Computed values

r2SCAN+rVV10 gives the reaction Se-Se + CH3OH → Se-OCH3 + H-Se of one molecule with one Se-Se bond in amorphous GeSe2 (at one 2.35 Å bond picked as typical, with the attacked Se bonded to 1 Se and 1 Ge, and the leaving Se to 1 Se and 1 Ge at an angle of 100° to the bond, in the product) (remark: a learned potential made the glass) a distance between the attacked and leaving Se atoms of 3.99 angstrom, a d(Se–O) between the attacked atom and the O from the molecule of 1.83 angstrom, a distance d(O–H) between the molecule's O and the H being transferred of 4.41 angstrom and a distance between the leaving-group selenium and the transferring hydrogen of 1.48 angstrom.
r2SCAN on HSE06 geometries gives a Hf-for-Al substitution adjacent to a missing N atom in AlN (charge +1, spin 1/2, about Cs symmetry, nucleus: Hf with 4 N at 2.04 to 2.88 Å, part of the defect and with the most spin) a N↑ − N↓ in the atom's Voronoi cell of 0.351 electrons.
r2SCAN+rVV10 gives the ligand transfer F* + Hhfac → hfac* + HF, which hands hfac to a top Ca atom (originally bonded to 7 F) on CaF2(111) (1.52 nm² cell) an O-Ca distance in the product between the atoms that were meant to bond of 3.48 angstrom.
r2SCAN+rVV10 on rescaled r2SCAN geometries gives B migration by the interstitial mechanism in Ta2C (P-3m1) (remark: not checked against measurements; a lower path may have been missed) a classical energy barrier to three-dimensional migration (no ZPE) of 3.84 eV and a migration energy E_m for three-dimensional diffusion including r2SCAN ZPE of 3.83 eV.
LAK on r2SCAN geometries predicts that an O atom (bonded to 2 In and 2 Zn; 3.80 Å from the defect) at an O vacancy holding one H (charge +1; as H on metal; the missing O was bonded to 4 Zn; nearest metals Zn at 1.9 Å, Zn at 2.0 Å, Zn at 2.1 Å, Zn at 3.1 Å and Zn at 3.1 Å) in amorphous In-Zn mixed oxide with a molar In-to-Zn ratio of 1:5 (remark: such values missed their lab check; a learned potential made the glass) has a ¹⁷O quadrupole coupling constant (C_Q) of -2.92 MHz.
DFT-HSE06 predicts that a V_O–F complex near the interface of SiO2 with Si(001), model 3 (z = 1.8 Å into amorphous SiO2, with z = 0 at interface 1) (remark: one site in one model; shallow levels aren't counted; its depth differs with its charge) has an energetically favored charge state with E_F at the VBM of silicon of 1 e and a stable charge state at the Si CBM of -1 e.
ωB97M-V/SMD//B3LYP-D4 gives the cleavage of the Si-N bond in SiF3-N(SiH3)2 (Si3N4 cluster model) by aqueous HF in the presence of acetic acid (3 additional explicit water molecules, 1 M preassociated etchant, associative pathway) (remark: this method missed its lab check; another of the molecules may react from a side branch more easily; ωB97M-V's Si-N barriers are far below those from measured etch rates) a gas-phase ΔE_el part of the activation Gibbs energy at 25 °C of 16.6 kJ mol⁻¹, an implicit solvation term in ΔG‡ (25 °C) of 29.5 kJ mol⁻¹, a zero-point energy contribution to the Gibbs free energy of activation at 25 °C of -13.4 kJ mol⁻¹, a thermal enthalpy term in the activation free energy at 25 °C of 1.2 kJ mol⁻¹ and a contribution of the entropy of activation to ΔG‡ at 25 °C (−TΔS‡) of -3.4 kJ mol⁻¹.
HSE06 on r2SCAN geometries gives In substituting for Ga at the Ga-core Lomer edge dislocation in GaP (F-43m) (Burgers vector 1/2⟨110⟩, line along ⟨110⟩, glide plane (001), core structure: 5/7 ring, one defect per 15.4 Å of line) (remark: the same calculation in r2SCAN missed its lab check in Si; the crystal between the cell's cores is strongly sheared) a defect–dislocation interaction energy, attraction counted as positive, Fermi energy 0.5 eV above the valence band edge of 0.51 eV and a defect–dislocation interaction energy, attraction counted as positive, Fermi energy 1.59 eV above the valence band edge of 0.51 eV.
DFT-HSE06 gives the Ar interstitial in alpha-AlF3 (remark: a lower state may be missing; the carriers may be the host's own; a charge may not be stable; a further charge may be stable; this method missed its lab check) a most positive thermodynamically stable charge state of 1 e.
PBE0-D3(BJ)//ωB97X-D3(BJ) predicts that the metathesis reaction Hf(CH3O)4 + SiH2Cl2 → Hf(CH3O)3Cl + SiH2ClOCH3 in the gas phase (remark: not checked against measurements) has a ΔH_r(T = 298 K) of -50.2 kJ mol⁻¹.
DD-r2SCAN predicts that a Ti-for-Al substitution in AlAs (spin state with total moment 1 μB for defect charge 0 and 2 μB for defect charge -1) (remark: such barriers missed their lab check, and real ones can be far lower) has a classical electron-capture energy barrier from the crossing of the configuration-coordinate curves, initial charge 0 of 0.43 eV and an electron capture barrier from Marcus theory (initial charge state 0) of 0.37 eV.
DFT-PBEsol gives ZrO2 (polar orthorhombic, No. 29) doped with Sr and W on 3.12% and 3.12% of the cation sites respectively (stress-free, single Zr30SrWO64 special quasirandom structure, collective polarization reversal through the nonpolar tetragonal intermediate) (remark: not checked against measurements) a switching barrier E_b of 33.8 meV per formula unit, an E_reversed − E_initial (dopants fixed in place) of -6.0 meV per formula unit and a spontaneous polarization P_s (half the switched charge along c) of 53.1 μC cm⁻².